SiGe (space group F-43m) doped with 8.7×10²⁰ cm⁻³ Sb occupying 3.7% of the Si sublattice, periodically doped ordered alloy, neutral impurities, r2SCAN cell parameters from before doping, excluding SOC
functional: LAK on r2SCAN geometries
remark: not checked against measurements
theoretical energy gap of the pure host crystal: 1.111 eV

molybdenum (Mo) in Im3̄m, Ti_Mo-N_i pair, 1.89 Å pair in a 108-site cell, 4 host atoms common to both first shells, N–Mo coordination number 5
functional: r2SCAN meta-GGA
remark: not checked against measurements; the interaction reaches far, so further shells and periodic images may matter
E_b (positive if bound): 0.610 eV

Al₀.₆₇Sc₀.₃₃N (wurtzite), Ga content 8.33% of cation sites, (0001)-oriented film at +3% epitaxial strain, biaxial, one Al₂₈Sc₁₆Ga₄N₄₈ special quasirandom structure, uniform switching through the hexagonal layered (h-BN-type) phase
functional: r2SCAN+rVV10
remark: this method missed its lab check; real films switch at far lower fields
intrinsic coercive field from the maximum slope of the switching path, forward: 10.8 MV/cm
homogeneous-switching coercive field from the path's steepest slope, backward: 10.7 MV/cm

3R-molybdenum disulfide, Sn_S, Wyckoff site 3a, coordination number 3 with Mo ligands, mean distance 2.40 Å, each chemical potential equal to the energy per atom of the pure element
functional: HSE06 hybrid DFT
remark: not checked against measurements
midgap formation energy: 3.01 eV
favoured charge state with the Fermi energy at the middle of the band gap: -1 e
E_f(q = 0, E_F = E_VBM): 3.18 eV
E_f(q = -1, E_F = E_VBM): 3.68 eV
E_f(q = -2, E_F = E_VBM): 4.53 eV